DFT results

- amorphous InGaZnO4 of low density (4.75 g/cm³), O atom (bonded to 2 In and 1 Ga; 3.17 Å from the defect) at an O vacancy holding one H (charge +1; as H on metal; the missing O was bonded to 1 In, 2 Ga and 1 Zn; nearest metals Ga at 1.9 Å, Ga at 2.2 Å, In at 2.3 Å, Zn at 2.5 Å and Ga at 3.0 Å): HSE06 on r²SCAN geometries (remark: such values missed their lab check; a learned potential made the glass) C_Q (e²qQ/h) of ¹⁷O 6.60 MHz